Aurivillius-phase W$_2$Bi$_2$O$_9$ (No. 60), at 300 kelvin by r2SCAN meta-GGA => phonon thermal conductivity (κ$_{ph}$) 2.0 W m⁻¹ K⁻¹, isotope-pure lattice thermal conductivity (LTC) 2.0 W m⁻¹ K⁻¹, lattice thermal conductivity at a grain size of 100 nm 1.9 W m⁻¹ K⁻¹, lattice contribution to the thermal diffusivity 0.85 mm²/s, C$_V$ per unit volume 2.35 MJ/(m³ K), specific-heat-weighted anharmonic phonon linewidth in percent of frequency 3.5